First-principles data

Calculations on gaseous Se(OH)(OtBu) (name: (tert-butoxo)(hydroxo)selenium) with ωB97X-D3(BJ) yield a shortest distance from the central selenium atom to a ligand oxygen atom of 1.766 Å, a longest Se–O distance from the central atom to a ligand of 1.787 Å and a θ(O–Se–O) of 101 deg.